Computed values

Q: What does r2SCAN meta-GGA give for the Cs_i^{0} defect in CsHgLiSe2 [C2/m] (supercell size: 30 atoms)?
A: The max. displacement of host atoms is 1.195 Å.

Task: estimate the DFT (PBEsol) result for Cu substituting for Pt in A15 Mo3Pt [Pm-3n] (1 in 8).
Answer: density of states N(E) averaged over approximately E_F ± 0.4 eV 0.935 states/eV per atom

Q: What does r2SCAN meta-GGA give for Zn substituting for Cu in CaCu2O4 [I41/a] (1 in 8)?
A: The a-axis lattice constant is 5.728 Å, the lattice constant c is 9.466 Å, the average bond length at the dopant site (4 nearest neighbors) is 1.917 Å and the per-atom volume change ΔV/V_0 is 0.809 %.

Task: estimate the OFR2 result for the H_i^{0} defect in NbO-type tungsten mononitride (N-rich case, periodic cell with 48 atoms) (remark: doubtful: it includes the strain energy of another functional's geometry).
Answer: E_form 0.6 eV